fluorite-type H2Np by r2SCAN meta-GGA -> mean Np Bader volume 22.7 Å³, mean H Bader volume 7.7 Å³
Ir12NiRh3 in P4/mmm by r2SCAN meta-GGA -> mean Ni Bader volume 9.5 Å³, mean Rh Bader volume 12.6 Å³, mean Ir Bader volume 14.6 Å³
Ge3La2MgZn4 in P-4m2 by r2SCAN meta-GGA -> mean La Bader volume 23.4 Å³, mean Mg Bader volume 7.0 Å³, mean Zn Bader volume 18.5 Å³, mean Ge Bader volume 24.0 Å³
As3Ba8I4N in R-3m by r2SCAN+rVV10 -> mean Ba Bader volume 30.1 Å³, mean As Bader volume 45.8 Å³, mean N Bader volume 26.9 Å³, mean I Bader volume 54.0 Å³
AlAu4CaSc2 in R-3m by r2SCAN meta-GGA -> mean Ca Bader volume 13.3 Å³, mean Sc Bader volume 11.2 Å³, mean Au Bader volume 28.2 Å³, mean Al Bader volume 9.3 Å³
MgNa2Se6Zr2 in C2/m by r2SCAN+rVV10 -> mean Na Bader volume 9.4 Å³, mean Mg Bader volume 6.0 Å³, mean Zr Bader volume 13.3 Å³, mean Se Bader volume 36.1 Å³
Au3Pd3Pt2 in Immm by r2SCAN meta-GGA -> mean Pd Bader volume 14.7 Å³, mean Pt Bader volume 16.5 Å³, mean Au Bader volume 16.7 Å³
Gd3La13O24 in C2 by r2SCAN meta-GGA -> mean La Bader volume 20.0 Å³, mean Gd Bader volume 15.9 Å³, mean O Bader volume 17.0 Å³
FeS8V4 in P63/mmc by r2SCAN meta-GGA -> mean Fe Bader volume 10.4 Å³, mean V Bader volume 9.1 Å³, mean S Bader volume 21.1 Å³
C10H8I4N2Pd in P21/c by r2SCAN+rVV10 -> mean N Bader volume 12.0 Å³, mean H Bader volume 6.7 Å³, mean Pd Bader volume 22.4 Å³, mean C Bader volume 11.7 Å³, mean I Bader volume 48.9 Å³
IrMgP in P21/c by r2SCAN meta-GGA -> mean Mg Bader volume 5.7 Å³, mean Ir Bader volume 24.3 Å³, mean P Bader volume 16.4 Å³
La3NiPt8 in Cm by r2SCAN meta-GGA -> mean La Bader volume 19.4 Å³, mean Ni Bader volume 15.4 Å³, mean Pt Bader volume 19.7 Å³